{"formula": "cubic Yb₄S₃O", "sg": "Pm-3m, no. 221", "xc": "GGA-PBEsol", "remark": "doubtful: it includes the strain energy of another functional's geometry", "mixing enthalpy with respect to Fm-3m YbO and Fm-3m YbS [meV/atom]": 142.7}